| Formula | System | Functional | Remark | Result |
|---|---|---|---|---|
| amorphous indium gallium oxide with an atomic In:Ga ratio of 1:2 | O atom (bonded to 2 In and 2 Ga; 3.19 Å from the defect) at an O vacancy (charge 0; the missing O was bonded to 2 In and 1 Ga; nearest metals In at 1.6 Å, Ga at 1.8 Å, In at 2.7 Å, Ga at 3.0 Å and Ga at 3.3 Å) | r2SCAN | such values missed their lab check; a learned potential made the glass | ¹⁷O quadrupolar coupling constant C_Q 2.71 MHz; EFG asymmetry parameter η 0.60 |
| amorphous indium zinc oxide with an atomic In:Zn ratio of 1:2 | O atom (bonded to 2 In and 2 Zn; 2.72 Å from the defect) at an O vacancy holding one H (charge +1; as H on metal; the missing O was bonded to 1 In and 3 Zn; nearest metals Zn at 1.7 Å, Zn at 2.0 Å, Zn at 2.3 Å, In at 2.8 Å and In at 3.1 Å) | HSE06 on r2SCAN geometries | such values missed their lab check; a learned potential made the glass; includes a lasting rearrangement of the glass | ¹⁷O quadrupolar coupling constant C_Q 2.77 MHz |
| amorphous oxide with a metal composition of In:Ga:Zn = 2:1:1 | O atom (bonded to 3 In and 1 Zn; to 3 In without the defect; 3.55 Å from the defect) at interstitial H (charge -1; as a hydroxyl; nearest metals In at 2.4 Å, Ga at 2.5 Å, In at 2.8 Å, In at 2.8 Å and In at 3.2 Å) | r2SCAN | such values missed their lab check; a learned potential made the glass; it may ionize in a larger cell; metals trap two of the electrons, and in HSE06 such forms are almost never as stable as charge +1; includes a lasting rearrangement of the glass | ¹⁷O quadrupolar coupling constant C_Q 3.76 MHz; EFG asymmetry parameter η 0.80 |
| amorphous indium gallium oxide with an atomic In:Ga ratio of 1:5 | O atom (bonded to 3 Ga; 3.93 Å from the defect) at interstitial H (charge -1; as a hydroxyl; nearest metals Ga at 2.6 Å, In at 2.7 Å, Ga at 2.8 Å, Ga at 2.9 Å and Ga at 3.2 Å) | LAK on r2SCAN geometries | such values missed their lab check; a learned potential made the glass; metals trap two of the electrons, and in HSE06 such forms are almost never as stable as charge +1; includes a lasting rearrangement of the glass | ¹⁷O quadrupolar coupling constant C_Q 5.32 MHz |
| amorphous oxide with a metal composition of In:Ga:Zn = 5:1:3 | O atom (bonded to 2 In and 2 Zn; 3.30 Å from the defect) at interstitial H (charge -1; as a hydroxyl; nearest metals Zn at 2.3 Å, In at 2.6 Å, Ga at 2.8 Å, In at 2.9 Å and Zn at 3.0 Å) | r2SCAN | such values missed their lab check; a learned potential made the glass; it may ionize in a larger cell; metals trap two of the electrons, and in HSE06 such forms are almost never as stable as charge +1 | ¹⁷O quadrupolar coupling constant C_Q -2.22 MHz; EFG asymmetry parameter η 0.44 |
| amorphous indium gallium oxide with an atomic In:Ga ratio of 2:1 | O atom (bonded to 1 In and 2 Ga; 3.02 Å from the defect) at an O vacancy holding one H (charge +1; as H on metal; the missing O was bonded to 2 In and 2 Ga; nearest metals Ga at 2.0 Å, In at 2.0 Å, In at 2.2 Å, Ga at 2.5 Å and Ga at 3.7 Å) | r2SCAN | such values missed their lab check; a learned potential made the glass | ¹⁷O quadrupolar coupling constant C_Q 3.69 MHz; EFG asymmetry parameter η 0.55 |
| amorphous oxide with a metal composition of In:Ga:Zn = 3:1:2 | O atom (bonded to 3 In and 1 Ga; 2.87 Å from the defect) at interstitial H (charge -1; as a hydroxyl; nearest metals Ga at 2.4 Å, Ga at 2.5 Å, In at 2.6 Å, In at 2.7 Å and Zn at 3.2 Å) | LAK on r2SCAN geometries | such values missed their lab check; a learned potential made the glass; it may ionize in a larger cell; metals trap two of the electrons, and in HSE06 such forms are almost never as stable as charge +1 | ¹⁷O quadrupolar coupling constant C_Q -1.12 MHz |
| amorphous oxide with a metal composition of In:Ga:Zn = 1:3:2 | O atom (bonded to 1 In, 1 Ga and 1 Zn at 1.87 to 2.13 Å), defect-free quenched configuration #8 | HSE06 on r2SCAN geometries | such values missed their lab check; a learned potential made the glass | ¹⁷O quadrupolar coupling constant C_Q 4.27 MHz |
| amorphous oxide with a metal composition of In:Ga:Zn = 3:1:1 | O atom (bonded to 1 In and 2 Ga; 2.15 Å from the defect) at interstitial H (charge +1; as a hydroxyl; nearest metals In at 2.6 Å, Ga at 2.7 Å, In at 2.7 Å, In at 2.8 Å and In at 2.8 Å) | LAK on r2SCAN geometries | such values missed their lab check; a learned potential made the glass | ¹⁷O quadrupolar coupling constant C_Q 5.43 MHz |
| amorphous oxide with a metal composition of In:Ga:Zn = 2:3:1 | O atom (bonded to 2 In and 1 Ga at 1.84 to 2.12 Å), defect-free quenched configuration #7 | r2SCAN | such values missed their lab check; a learned potential made the glass | ¹⁷O quadrupolar coupling constant C_Q 4.82 MHz; EFG asymmetry parameter η 0.18 |
| amorphous gallium zinc oxide with an atomic Ga:Zn ratio of 2:1 | O atom (bonded to 2 Ga and 2 Zn; 2.57 Å from the defect) at an O vacancy (charge 0; the missing O was bonded to 2 Ga and 1 Zn; nearest metals Zn at 1.3 Å, Ga at 1.6 Å, Ga at 2.8 Å, Ga at 3.2 Å and Ga at 3.5 Å) | LAK on r2SCAN geometries | such values missed their lab check; a learned potential made the glass; includes a lasting rearrangement of the glass | ¹⁷O quadrupolar coupling constant C_Q 2.26 MHz |
| amorphous gallium zinc oxide with an atomic Ga:Zn ratio of 1:5 | O atom (bonded to 1 Ga and 3 Zn; 2.58 Å from the defect) at an O vacancy holding two H (charge 0; as two H on metals; the missing O was bonded to 4 Zn; nearest metals Zn at 2.0 Å, Zn at 2.1 Å, Zn at 2.4 Å, Zn at 2.8 Å and Zn at 2.9 Å) | r2SCAN | such values missed their lab check; a learned potential made the glass; includes a lasting rearrangement of the glass | ¹⁷O quadrupolar coupling constant C_Q 2.88 MHz; EFG asymmetry parameter η 0.83 |
| amorphous In-Zn oxide (In:Zn = 1:1) | O atom (bonded to 3 In and 1 Zn; 3.99 Å from the defect) at interstitial H (charge -1; as a hydroxyl; nearest metals Zn at 2.6 Å, Zn at 2.6 Å, In at 2.7 Å, In at 2.7 Å and Zn at 3.0 Å) | LAK on r2SCAN geometries | such values missed their lab check; a learned potential made the glass; it may ionize in a larger cell; metals trap two of the electrons, and in HSE06 such forms are almost never as stable as charge +1; includes a lasting rearrangement of the glass; the sign means little, as η is near 1 | ¹⁷O quadrupolar coupling constant C_Q 2.92 MHz |
| amorphous In-Ga-Zn oxide (In:Ga:Zn = 4:1:1) | O atom (bonded to 1 In, 1 Ga and 1 Zn at 1.83 to 2.13 Å), defect-free, quenched sample 6 | r2SCAN | such values missed their lab check; a learned potential made the glass | ¹⁷O quadrupolar coupling constant C_Q -3.96 MHz; EFG asymmetry parameter η 0.80 |
| amorphous oxide with a metal composition of In:Ga:Zn = 3:2:1 | O atom (bonded to 1 In and 2 Ga; 3.70 Å from the defect) at interstitial H (charge -1; as a hydroxyl; nearest metals Ga at 2.4 Å, In at 2.8 Å, Zn at 2.9 Å, Zn at 3.0 Å and Ga at 3.6 Å) | HSE06 on r2SCAN geometries | such values missed their lab check; a learned potential made the glass; it may ionize in a larger cell; metals trap two of the electrons, and in HSE06 such forms are almost never as stable as charge +1; includes a lasting rearrangement of the glass | ¹⁷O quadrupolar coupling constant C_Q 6.59 MHz |
| amorphous oxide with a metal composition of In:Ga:Zn = 10:1:1 | O atom (bonded to 4 In; 3.36 Å from the defect) at an O vacancy (charge +2; the missing O was bonded to 3 In and 1 Ga; nearest metals Ga at 2.0 Å, In at 2.3 Å, In at 2.4 Å, In at 2.9 Å and In at 3.5 Å) | LAK on r2SCAN geometries | such values missed their lab check; a learned potential made the glass; includes a lasting rearrangement of the glass | ¹⁷O quadrupolar coupling constant C_Q -2.84 MHz |